non-crystalline Si3N4 with 4.3 surface NH2 and 4.3 surface NH per square nanometer, tetrakis(dimethylamido)hafnium adsorbed on a full inhibitor layer of hexafluoroacetylacetone (enol) (bound by Hhfac + NH2* → C5HO2F6* + NH3; 1.7 per nm²), less one molecule per cell,, surface cell area 1.16 nm²
functional: r2SCAN+rVV10
remark: one patch of a glass that a learned potential made; the slab has a lower form
shortest distance from the molecule's N to the surface's H: 2.12 Å
height of the precursor's Hf above the undisturbed layer's top heavy atom: 0.1 Å
net Bader charge of the adsorbed molecule: 0.06 e